At the harmonic transition-state theory on rev-vdW-DF2 level, the reaction Zr(CH3CH(CH2)CH3)F3* → Zr(CH3C(CH2)CH3)F3* + H* on Al-terminated D023-ZrAl3(110) (remark: this method missed its lab check on barriers; the barrier may be too low, as DFT didn't follow the whole path) shows a log10 of the rate constant of the forward reaction in s⁻¹ at 200 °C of 10.3, a log10 of the rate constant of the forward reaction in s⁻¹ at 300 °C of 10.9, a log10 of the rate constant of the forward reaction in s⁻¹ at 400 °C of 11.3 and a log₁₀(k_−1/s⁻¹), reverse step, per site with θ = 1 for each reacting adsorbate, T = 300 °C of 10.2.